Simulation summary

Task: estimate the r2SCAN result for barium zirconium oxide in Pm-3m (cubic perovskite, [111] uniaxial-stress tensile loading, transverse and shear stresses relaxed) (remark: past the first instability in r2SCAN).
Answer: dilatation at 7.5% applied strain in tension 3.5 %, dilatation at 10% applied strain in tension 4.8 %, dilatation at 12.5% applied strain in tension 6.0 %, dilatation at 15% applied strain in tension 7.2 %, dilatation at 17.5% applied strain in tension 8.5 % and dilatation at 20% applied strain in tension 9.9 %

Q: What does r²SCAN on HSE06 geometries give for C on Si's site next to C on Si's site in 3C-SiC in F-43m (3C polytype, charge +1, spin 1/2, about Cs symmetry)?
A: The net unpaired spin on all carbon atoms combined is 0.95 electrons and the net unpaired spin on all silicon atoms combined is 0.05 electrons.

Q: What does detailed balance with unit sticking on r²SCAN+rVV10//rev-vdW-DF2 give for cyclo[C(CH3)(SiH3)CHCHCHCH] on the Si-terminated ZrSi2 (021) facet (axis convention c < a < b) (remark: the same calculation in rev-vdW-DF2 missed its lab check on binding energies)?
A: The log10 of the rate constant for desorption in s⁻¹ at 200 °C is 4.0, the log10 of the rate constant for desorption in s⁻¹ at 300 °C is 6.7 and the log10 of the rate constant for desorption in s⁻¹ at 400 °C is 8.6.

Task: estimate the LAK on r²SCAN geometries result for an O atom (bonded to 4 Ga at 1.92 to 2.29 Å) in non-crystalline Ga2O3 (quenched sample no. 7, free of defects) (remark: such values missed their lab check; a learned potential made the glass).
Answer: ¹⁷O quadrupolar coupling constant C_Q 3.80 MHz